First-principles data

## CuZn2S2I (P3m1)
r²SCAN results
magnetic moment: 0.0 μB/atom

## TiNb2 (Fmmm)
r²SCAN results
magnetic moment: 0.0 μB/atom

## Li2Ra2(SO4)3 (P213)
HSE06 results
magnetic moment: 0.0 μB/atom

## Zn3BeS4 (P63mc)
r²SCAN results
magnetic moment: 0.0 μB/atom

## LiIr2As (Fm-3m)
GGA-PBEsol results
magnetic moment: 0.0 μB/atom

## LiY2Mg2AlB12 (Pmm2)
r²SCAN results
magnetic moment: 0.0 μB/atom

## spinel zinc cobaltite
r²SCAN results
magnetic moment: 0.0 μB/atom

## Ca3In4O8 (I4/mmm)
r²SCAN results
magnetic moment: 0.0 μB/atom

## Cs2LiCu5Se6 (P42/nnm)
r²SCAN results
magnetic moment: 0.0 μB/atom

## NiAs-type scandium monotelluride
r2SCAN+rVV10 results
magnetic moment: 0.0 μB/atom

## Co3BeSi4 (I-4m2)
GGA-PBEsol results
magnetic moment: 0.0 μB/atom

## ScAlTeO6 (P42nm)
HSEsol results
magnetic moment: 0.0 μB/atom

## In3S4 (P3m1)
GGA-PBEsol results
magnetic moment: 0.0 μB/atom

## Hf(CN2)2 (hafnium carbodiimide) (P21/c)
r2SCAN+rVV10 results
magnetic moment: 0.0 μB/atom

## germanane (germanium monohydride) (P-3m1)
r2SCAN+rVV10 results
magnetic moment: 0.0 μB/atom

## Lu4Hf3O12 (P-1)
PBE0 results
magnetic moment: 0.0 μB/atom